First-principles data

DFT (r2SCAN) predicts that GaBr3 (space group P21/c) has a formation energy of -0.94 eV/atom. Measurements on GaBr3 (phase not stated) find a formation enthalpy of -386.6 kJ/mol (298 K).